DFT results

When CsYMgTe₂Se in #63 is calculated with HSE06, on r2SCAN+rVV10's cells, the rate of change of the HSE06 band gap with pressure is -115.3 meV per GPa and the volume deformation potential a_V of the HSE06 bandgap is 2.64 eV. When CsLi₂BP₂ in #139 is calculated with HSE06, on r2SCAN's cells, the rate of change of the HSE06 band gap with pressure is -30.1 meV per GPa. When TlBSe₃ in #9 is calculated with HSE06, on r2SCAN's cells, the rate of change of the HSE06 band gap with pressure is -100.2 meV per GPa. When Cu₂ZnCl₄ in #82 is calculated with HSE06, on r2SCAN+rVV10's cells, the rate of change of the HSE06 band gap with pressure is 37.3 meV per GPa. When Cs₂SeBr₆ in #225 is calculated with HSE06, on r2SCAN+rVV10's cells, the rate of change of the HSE06 band gap with pressure is -164.1 meV per GPa.